DFT results

When a neutral Ti monovacancy (site 2 of 2) in N6 Nb1 Ti4 Zr1 in P2/m (vs. pure elements, 24 atoms/cell) is calculated with MS1 (remark: doubtful: it includes the strain energy of another functional's geometry), the defect formation enthalpy ΔH$_{f}$ is 2.39 eV.
When a Ca dopant on a Sc site in K1 Rb1 S4 Sc2 in P$\bar{6}$m2 (1/8 substitution) is calculated with HSE06 hybrid DFT (remark: doubtful: it includes the strain energy of another functional's geometry), the energy of substitution is 2.71 eV.
When a neutral Sr vacancy (4-fold site) in Sr6ZnBi2 in P31m (27-atom cell) is calculated with DFT-LDA (remark: doubtful: the average over energy may be far from the value at the Fermi level itself, and can even change the other way), the electronic DOS in a window of about ±0.4 eV centered on the Fermi energy is 0.564 states/eV per atom.
We ran r2SCAN meta-GGA on a Bi dopant on a Si site in tribarium silicate in P$\bar{4}$3m (1/4 substitution) and found that its theoretical largest gap near E$_{F}$ is 2.104 eV and its theoretical gap between the highest occupied and lowest unoccupied levels is 0.756 eV.
When Li1 O6 Pb2 Sc1 in R3 is calculated with DFT-LDA, the formation energy is -2.00 eV atom⁻¹.
When Cu1 Mo2 Ru5 in Amm2 is calculated with r2SCAN meta-GGA, the lattice parameter along the a axis is 4.312 Å, the unit-cell parameter b is 5.455 Å, the lattice parameter c is 9.352 Å, the crystal density is 11.49 g/cc, the average nearest-neighbor distance ⟨d$_{NN}$⟩ is 2.651 Å and the mean bond length at the Mo site for 12-fold coordination is 2.694 Å.
We ran r2SCAN meta-GGA on a Nb dopant on a Te site (site 1 of 2) in Ag1 O8 Te2 Y1 in I$\bar{4}$ (1/8 substitution) and found that its lattice parameter along the a axis is 5.227 Å, its mean dopant–neighbour distance over the 4 closest atoms is 1.888 Å and its relative change in volume per atom is -1.771 %.
When Ta substituting for Zr in ZrTiIr2Co2Zn2 in P-4m2 (1 in 4) is calculated with r2SCAN meta-GGA, the lattice parameter along the a axis is 4.251 Å, the lattice parameter c is 6.111 Å, the mean dopant–neighbour distance over the 8 closest atoms is 2.613 Å and the relative change in volume per atom is -0.749 %.
When a thin (100)-oriented layer of Ir2 Mg2 Sr1 (roughly 11 angstroms thick, using the ordered phase's crystallographic axes) is calculated with HISS, the work function Φ is 3.82 eV.
We ran optB88-vdW on a Nb dopant on a Sc site in Rh1 Sc1 Zn4 in F$\bar{4}$3m (1/4 substitution) and found that its theoretical gap between the highest occupied and lowest unoccupied levels is 0.000 eV.
When the (110) Ag2 Al1 Cu3 surface in P2/m (slab thickness = 9.4 Å) is calculated with DFT (PBEsol), the electronic DOS in a window of about ±0.2 eV centered on the Fermi energy is 0.332 states/eV per atom.
We ran HSE06 hybrid DFT on the (010) Cd1 Hg2 Se5 Zn2 surface in Imm2 (slab thickness = 6.3 Å) and found that its theoretical lowest direct band-gap energy E$_{dir}$ is 1.732 eV.